In2Ga2PNAs2 in Pm; DFT (r2SCAN); calculated electronic band gap: 0.00 eV
In2B2PAs3 in Cm; DFT (PBEsol); calculated electronic band gap: 0.00 eV